PbI<sub>2</sub>, 2D form, double layer, interlayer rotation 180°, I–I eclipsed across the interface by HSE03 => EA 3.64 eV